DFT results

undercoordinated C site (one dangling bond, three bonds to Si) occupied by As instead of C near the interface of SiO2 on {0001}-oriented 4H-SiC, 1.0 Å into the 4H-SiC from interface 2, the C face, (000-1), of 4H-SiC against SiO2; HSE (remark: one site in one model; shallow levels aren't counted); stable charge with the Fermi level at the VBM of 4H-SiC 1 e; stable charge with the Fermi level at the CBM of 4H-SiC 0.00 e